Computed values

DLPNO-CCSD(T)/CBS//B3LYP-D4 plus ωB97M-V/SMD solvation run on aqueous oxidation of the Si-H bond of Si(SiH3)F2-H (a cluster model of silicon) by H2O2 with NH3, 3 further explicit waters, etchant at 1 mol/L, its parts already together, multistep oxidation (remark: this method missed its lab check) finished: ΔG‡ at 25 °C (maximum rise in G from the reactants or any prior on- or off-path minimum) = 50.8 kJ/mol, log10 of the Eyring rate constant per bond (s⁻¹) at 25 °C and 1 M preassociated etchant = 3.9
ωB97M-V/C-PCM//B3LYP-D4 run on splitting of the Ge–N bond of GeF3-NHGe(OH)3 (a molecular model of the oxidised surface of germanium nitride) on reaction with HCl in water, 3 further explicit waters, etchant at 1 mol/L, its parts already together, associative path (remark: this method missed its lab check; rough, as its top isn't a saddle) finished: Gibbs free energy of activation ΔG‡ at 25 °C for the greatest climb from the reactants or any previously reached minimum = 53.3 kJ/mol, log10 of the Eyring rate constant per bond (s⁻¹) at 25 °C and 1 M preassociated etchant = 3.4
r²SCAN-D4/SMD//B3LYP-D4 run on Ga–N bond cleavage in GaF2(H2O)-NHGa(OH)2(H2O) (a cluster model of GaN) by H3PO4 in aqueous solution, 3 further explicit waters, etchant at 1 mol/L, a path on which the metal first binds the new group (remark: this method missed its lab check; the metal has fewer neighbors than in many solids, so may react far more easily than its film; the metal may hold too few waters; ωB97M-V's barriers on metals are below measured ones; forms with a further bridge, which can be much lower, were left out) finished: Gibbs free energy of activation ΔG‡ at 25 °C for the greatest climb from the reactants or any previously reached minimum = 65.7 kJ/mol, log10(k_Eyring/s⁻¹) per bond at 25 °C with 1 mol/L etchant = 1.3
LC-ωPBE-D3(BJ)/SMD//B3LYP-D4 run on aqueous reaction in which Br2 oxidizes the germanium cluster model GeH(GeH3)2-H at its Ge–H bond, 3 further explicit waters, etchant at 1 mol/L, one-step oxidation (remark: this method missed its lab check; rough, as its top isn't a saddle; ωB97M-V's barriers for Ge and SiGe are far above those from measured etch rates) finished: Gibbs free energy of activation ΔG‡ at 25 °C for the greatest climb from the reactants or any previously reached minimum = 25.9 kJ/mol, log10(k_Eyring/s⁻¹) per bond at 25 °C with 1 mol/L etchant = 8.3
DLPNO-CCSD(T)/CBS//B3LYP-D4 plus ωB97M-V/SMD solvation run on the aqueous oxidation of the Si-Si bond of SiH2(NH2)-SiH3 (a cluster model of silicon-rich nitride) by HO2⁻, 3 further explicit waters, etchant at 1 mol/L, multistep oxidation (remark: this method missed its lab check; probably overstates the barrier, as another protonated group would leave first) finished: ΔG‡ at 25 °C (maximum rise in G from the reactants or any prior on- or off-path minimum) = 43.7 kJ/mol, log10(k_Eyring/s⁻¹) per bond at 25 °C with 1 mol/L etchant = 5.1
ωB97M-V/C-PCM//B3LYP-D4 run on neutral Si–Ge bond hydrolysis in Si(OH)F2–GeH3 (SiGe cluster model) in water, 3 further explicit waters, in pure water, associative path (remark: this method missed its lab check; ωB97M-V's barriers for Ge and SiGe are far above those from measured etch rates) finished: Gibbs free energy of activation ΔG‡ at 25 °C for the greatest climb from the reactants or any previously reached minimum = 77.8 kJ/mol, log10 of the per-bond transition state theory rate in s⁻¹ at 25 °C in pure H2O = -0.8
PBE0-D3(BJ)/SMD//B3LYP-D4 run on Si(CH3)(OH)2–OSiH3 + OH⁻(aq) (Si–O cleavage, low-k SiCOH cluster model), 2 further explicit waters, etchant at 1 mol/L, associative path (remark: this method missed its lab check) finished: Gibbs free energy of activation ΔG‡ at 25 °C for the greatest climb from the reactants or any previously reached minimum = 60.1 kJ/mol, log10(k_Eyring/s⁻¹) per bond at 25 °C with 1 mol/L etchant = 2.3
PBE0-D3(BJ)/SMD//B3LYP-D4 run on Si–O bond cleavage in Si(OH)2F-OSi(OH)3 (a cluster model of SiO2) by H3PO4 in aqueous solution, 4 further explicit waters, etchant at 1 mol/L, an alternative to the lowest path found, associative path (remark: this method missed its lab check) finished: Gibbs free energy of activation ΔG‡ at 25 °C for the greatest climb from the reactants or any previously reached minimum = 58.2 kJ/mol
LC-ωPBE-D3(BJ)/SMD//B3LYP-D4 run on silicon nitride wet-etch step in which water, aided by H3PO4, cleaves the Si-N bond of the model cluster Si(NH2)F2-N(SiH3)2 in aqueous solution, 3 further explicit waters, etchant at 1 mol/L, associative path (remark: this method missed its lab check; probably overstates the barrier, as another protonated group would leave first; another of the molecules may react from a side branch more easily; ωB97M-V's Si-N barriers are far below those from measured etch rates) finished: Gibbs free energy of activation ΔG‡ at 25 °C for the greatest climb from the reactants or any previously reached minimum = 53.8 kJ/mol, log10(k_Eyring/s⁻¹) per bond at 25 °C with 1 mol/L etchant = 3.4
ωB97M-V/SMD//B3LYP-D4 run on aqueous cleavage of the Si-Sb bond of SiH2(OH)-SbH2 (a cluster model of antimony-doped silicon) by HF with H3O⁺, 3 further explicit waters, etchant at 1 mol/L, its parts already together, an alternative to the lowest path found, associative path (remark: this method missed its lab check) finished: Gibbs free energy of activation ΔG‡ at 25 °C for the greatest climb from the reactants or any previously reached minimum = 76.7 kJ/mol
ωB97M-V/C-PCM//B3LYP-D4 run on the aqueous cleavage of the Ge-Ge bond of GeH(GeH3)(OH)-GeH3 (a cluster model of germanium) by OH⁻ with N(CH3)4⁺, 3 further explicit waters, etchant at 1 mol/L, its parts already together, associative path (remark: this method missed its lab check; ωB97M-V's barriers for Ge and SiGe are far above those from measured etch rates) finished: Gibbs free energy of activation ΔG‡ at 25 °C for the greatest climb from the reactants or any previously reached minimum = 53.2 kJ/mol, log10 of the Eyring rate constant per bond (s⁻¹) at 25 °C and 1 M preassociated etchant = 3.5
ωB97M-V/C-PCM//B3LYP-D4 run on In-N bond breaking by OH⁻(aq) in InN modeled as an In(NH2)2(NH3)-NHIn(NH2)2(NH3) cluster, 3 further explicit waters, etchant at 1 mol/L, hydrolysis (remark: this method missed its lab check; the metal has fewer neighbors than in many solids, so may react far more easily than its film; the metal may hold too few waters; ωB97M-V's barriers on metals are below measured ones; forms with a further bridge, which can be much lower, were left out) finished: Gibbs free energy of activation ΔG‡ at 25 °C for the greatest climb from the reactants or any previously reached minimum = 41.3 kJ/mol, log10(k_Eyring/s⁻¹) per bond at 25 °C with 1 mol/L etchant = 5.6
ωB97M-V/C-PCM//B3LYP-D4 run on NH3-promoted Si–O hydrolysis in water of Si(CH3)2(OH)-OSi(OH)3 (a cluster model of low-k organosilicate glass), 3 further explicit waters, etchant at 1 mol/L, associative path (remark: this method missed its lab check) finished: Gibbs free energy of activation ΔG‡ at 25 °C for the greatest climb from the reactants or any previously reached minimum = 92.7 kJ/mol, log10(k_Eyring/s⁻¹) per bond at 25 °C with 1 mol/L etchant = -3.5
LC-ωPBE-D3(BJ)/SMD//B3LYP-D4 run on H3PO4-assisted hydrolysis of the Si–O bond in SiF3-OZr(OH)3 (zirconium silicate cluster model) in aqueous solution, 3 further explicit waters, etchant at 1 mol/L, an alternative to the lowest path found, associative path (remark: this method missed its lab check; the metal has fewer neighbors than in many solids, so may react far more easily than its film; the metal may hold too few waters; forms with a further bridge, which can be much lower, were left out) finished: Gibbs free energy of activation ΔG‡ at 25 °C for the greatest climb from the reactants or any previously reached minimum = 53.5 kJ/mol
ωB97M-V/C-PCM//B3LYP-D4 run on aqueous oxidation of the Ge-Ge bond of Ge(OGeH3)2(GeH3)-GeH3 (a cluster model of germanium under its native oxide) by H2O2, 3 further explicit waters, etchant at 1 mol/L, multistep oxidation (remark: this method missed its lab check; ωB97M-V's barriers for Ge and SiGe are far above those from measured etch rates) finished: Gibbs free energy of activation ΔG‡ at 25 °C for the greatest climb from the reactants or any previously reached minimum = 127.9 kJ/mol, log10(k_Eyring/s⁻¹) per bond at 25 °C with 1 mol/L etchant = -9.6
LC-ωPBE-D3(BJ)/SMD//B3LYP-D4 run on water-phase oxidation of Ge-H in the SiGe model cluster Ge(SiH3)3-H by H2O2 with HCl, 3 further explicit waters, etchant at 1 mol/L, its parts already together, one-step oxidation (remark: this method missed its lab check; ωB97M-V's barriers for Ge and SiGe are far above those from measured etch rates) finished: Gibbs free energy of activation ΔG‡ at 25 °C for the greatest climb from the reactants or any previously reached minimum = 144.7 kJ/mol, log10 of the Eyring rate constant per bond (s⁻¹) at 25 °C and 1 M preassociated etchant = -12.6